With HSE06 on r2SCAN geometries, we obtain for an O atom (bonded to 2 In, 1 Ga and 1 Zn; 3.18 Å from the defect) at interstitial H (charge -1; as a hydroxyl; nearest metals In at 2.6 Å, In at 2.6 Å, In at 2.7 Å, Ga at 3.1 Å and In at 3.1 Å) in amorphous In-Ga-Zn oxide (In:Ga:Zn = 4:1:1) (remark: such values missed their lab check; a learned potential made the glass; metals trap two of the electrons, and in HSE06 such forms are almost never as stable as charge +1; includes a lasting rearrangement of the glass; the sign means little, as η is near 1) a ¹⁷O quadrupolar coupling constant C_Q of 2.28 MHz.

With LAK with a full core hole on r2SCAN geometries, we obtain for an O atom (neighbours Ga at 1.83 Å (which has 4 O), Zn at 2.03 Å (5 O), In at 2.14 Å (5 O)) in a-InGaZnO (In:Ga:Zn = 1:3:2) (defect-free, quenched sample 6, 1 eV broadening, energy scale calibrated to ZnO's measured peak) (remark: not checked against measurements; a learned potential made the glass) a X-ray absorption cross-section σ at O K-edge peak 1 of 3 of 0.91 Mb, an O K-edge XAS peak cross-section (peak 2 of 3) of 0.80 Mb and a σ_peak (O K-edge XAS, peak 3 of 3) of 0.60 Mb.

Calculations on the 6-cation-layer free-standing (0001) slab of hexagonal wurtzite ZnO (P63mc) (bare) with r2SCAN+rVV10 (remark: this method missed its lab check; the relaxation didn't fully converge; it may have no barrier to the lower form; only metastable) yield a cation layer 1–2 spacing change vs. bulk (layer 1 at the positive polar face) of -6.2 %, a cation layer 2–3 spacing change vs. bulk (layer 1 at the positive polar face) of -3.5 %, a cation layer 3–4 spacing change vs. bulk (layer 1 at the positive polar face) of -4.0 %, a cation layer 4–5 spacing change vs. bulk (layer 1 at the positive polar face) of -3.6 % and a cation layer 5–6 spacing change vs. bulk (layer 1 at the positive polar face) of -3.1 %.

With HSE06, we obtain for C on Sb's site in GaAlSb2 in P-4m2 (an ordered alloy) (remark: not checked against measurements) a most positive stable charge state of 0.00 e and a q_min (lowest stable charge state) of -1 e.

With r2SCAN, we obtain for wurtzite Al₀.₆₇Sc₀.₃₃N with 8.33% Ca and 8.33% Hf on the cation sublattice (stress-free, one quasi-random Al24Sc16Hf4Ca4N48 cell, uniform polarization reversal through the layered hexagonal structure) (remark: not checked against measurements) a switching barrier Eb of 62.4 meV per formula unit, a relative energy of the reversed state (initial state = 0, dopants not redistributed) of 10.7 meV per formula unit and a Ps along c (ΔP/2) of 92.1 μC/cm².

With collision-limit rate theory on PBE0-D3(BJ)//ωB97X-D3(BJ), we obtain for the gas-phase protolysis HfH3(CH3O) + H2 → HfH4 + CH3OH (remark: the same calculation in ωB97M-V missed its lab check on rates; no saddle was found, and the real rate may be far lower) a log10 of an upper bound on the high-pressure-limit rate coefficient in cm³ molecule⁻¹ s⁻¹ at 100 °C of -37.9, a log10 of an upper bound on the high-pressure-limit rate coefficient in cm³ molecule⁻¹ s⁻¹ at 200 °C of -31.6, a log10 of an upper bound on the high-pressure-limit rate coefficient in cm³ molecule⁻¹ s⁻¹ at 300 °C of -27.5 and a log10 of an upper bound on the high-pressure-limit rate coefficient in cm³ molecule⁻¹ s⁻¹ at 400 °C of -24.6.

Calculations on the reaction Pb* + F* + HCOOH(g) → Pb(HCOO)* + HF(g) at a top Pb atom (originally bonded to 7 F) on PbF₂ (β polymorph), (111) surface (1.35 nm² cell) with r2SCAN+rVV10 (remark: not checked against measurements; may include a rearrangement of the surface) yield an energy change on ligand uptake of -0.08 eV.

Calculations on an O atom (bonded to 2 Ga and 1 Zn; 3.33 Å from the defect) at interstitial H (charge -1; as a hydroxyl; nearest metals Ga at 2.4 Å, Zn at 2.5 Å, Zn at 2.6 Å, Zn at 2.6 Å and Ga at 2.7 Å) in amorphous gallium zinc oxide with an atomic Ga:Zn ratio of 2:1 with HSE06 on r2SCAN geometries (remark: such values missed their lab check; a learned potential made the glass; metals trap two of the electrons; includes a lasting rearrangement of the glass) yield a ¹⁷O quadrupolar coupling constant C_Q of 5.52 MHz.